Computed values

Formula; Space group; Case; Method; Remark; Result; experiment
Bi3OTe3; P6_3/m; -; r2SCAN+rVV10; -; "density ρ 7.51 g/cc; formation energy ΔEcp relative to the most competing phases 133 meV per atom; cohesive energy (E_coh) 2.96 eV per atom; DOS(EF) 0.17 per eV per atom"; -
TlScCr2O8; P-3m1; -; r2SCAN+U; -; B0 40 GPa; -
Sc3AsSe2; P-3m1; -; DFT (r2SCAN); -; mean atomic volume 20.4 A^3/atom; -
Pd3Pb2Sb; P63/mmc; spin-orbit: if heavy; the Boltzmann equation for a metal (on r2SCAN's electron-phonon coupling, with PBEsol's spin-orbit correction); -; "ρph(300 K) 28.09 μΩ cm; phonon-limited resistivity at 300 K along the most conductive direction (r2SCAN, with any spin-orbit correction) 22.88 μΩ cm; resistivity anisotropy ρ_max/ρ_min (r2SCAN, with any spin-orbit correction) 2.25; r2SCAN electron mean free path at 300 K, including any spin-orbit correction 5.6 nm; Drude relaxation time at 300 K (r2SCAN, with any spin-orbit correction) 6.1 fs; r2SCAN resistivity of a square wire of width 8 nm at 300 K, including any spin-orbit correction 36.3 μΩ cm"; -
NaAgGa2O4; P2_1; (10-1) surface; DFT (r2SCAN); -; surface formation energy 0.88 J m⁻²; -
Ag2BeGeSe4; I-4; -; DFT (r2SCAN); -; "lattice thermal conductivity along the a axis at 300 K from the Boltzmann transport equation with r2SCAN 0.87 W/mK; lattice thermal conductivity along the b axis at 300 K (BTE, r2SCAN) 0.87 W/mK; lattice contribution to the c-axis thermal conductivity at 300 K from Boltzmann transport theory at the r2SCAN level 0.65 W/mK; Λ50 at 300 K (phonon BTE, r2SCAN) 11.6 nm; isotope-pure κph at T = 300 K, averaged over directions (BTE, r2SCAN) 0.80 W/mK; relative weight of four-phonon processes in the scattering of heat-conducting phonons at 300 K (r2SCAN Boltzmann transport) 31.1 %"; -
Dy5Co2Au; I4/mcm; -; r2SCAN+DMFT at 600 K with a fixed double counting; -; change in resistivity ρ on lowering the assumed scattering rate from Γ to Γ/10 86 %; -
Sr2La2MgSn3O12; P1; (11-2) surface; DFT (r2SCAN); -; surface formation energy 1.36 J m⁻²; -
K3SmSb2O6; P-3m1; -; r2SCANh; 4f levels left out; calculated lowest direct bandgap 4.30 eV; -
ZrTa5C5; C2/m; -; DFT (r2SCAN); -; "average interband ε2 from 800 to 2500 nm 32.8; mean absorption cross section per unit volume of a small sphere in water at wavelengths from 700 to 1350 nm 5.8 μm² per μm³; mean absorption cross section per unit volume of a small sphere in water at wavelengths from 400 to 700 nm 13.8 μm² per μm³"; -
Y4GeSi3; Pmm2; -; DFT (r2SCAN); -; "shear modulus of elasticity 68 GPa; elastic modulus (E) 164 GPa"; -
Sc2TiO5; Cmc2_1; -; r2SCAN's bands fitted to HSE06's (with spin-orbit coupling); -; energy gap Eg of the band structure used, at the HSE06+SOC level 4.95 eV; -
Mn5Fe5Si6; Amm2; -; DFT (r2SCAN); -; formation energy -0.34 eV per atom; -
Sc4NiIr2; I4/mmm; -; DFT (r2SCAN); -; B0 106 GPa; -
Mg4Ti3O10; Pbca; -; hybrid DFT (HSE06); -; net magnetic moment μ 0.00 Bohr magnetons per atom; -
PrGaO3 (praseodymium gallate); Pnma; -; r2SCAN+rVV10; -; "density ρ 7.39 g/cc; formation energy ΔEcp relative to the most competing phases -30 meV per atom"; density = 7.399 g/cm³ (perovskite, from unit-cell volume)
NdScI3; C2/m; -; Boltzmann equation in r2SCAN+rVV10; -; "relative coherence contribution to the lattice thermal conductivity at 300 K (BTE, r2SCAN) 4.05 %; κph anisotropy ratio (max/min, 300 K, r2SCAN-BTE) 7.52; smallest principal value of the lattice thermal conductivity tensor at 300 K from the Boltzmann transport equation with r²SCAN 0.46 W/mK; mean ratio of phonon line width to phonon frequency at 300 K (DFT-BTE, r2SCAN) 2.20 %; r²SCAN+rVV10 κl,avg at T = 300 K 1.84 W/mK"; -
Zn2PN3; Cmc21; -; hybrid DFT (HSE06); -; calculated lowest direct bandgap 4.97 eV; -
LiHgVO4; P-421m; -; hybrid DFT (HSE06); -; calculated energy band gap 3.90 eV; -
BaPd2As2; P4/mmm; -; r2SCAN+rVV10; -; mean atomic volume 21.8 A^3/atom; -
Ag2SiO3 (silver metasilicate); Cmc2_1; -; hybrid DFT (HSE06); -; calculated lowest direct bandgap 2.22 eV; -
Ni4SiB; P2_1/m; -; DFT (r2SCAN); -; mean atomic volume 9.8 A^3/atom; -
TiMoN2; Pmmn; -; DFT (r2SCAN); -; "density ρ 7.39 g/cc; formation energy ΔEcp relative to the most competing phases 51 meV per atom; cohesive energy (E_coh) 6.17 eV per atom; DOS(EF) 0.17 per eV per atom"; -
Sc5NbN6; C2/m; -; DFT (r2SCAN); -; mean atomic volume 11.1 A^3/atom; -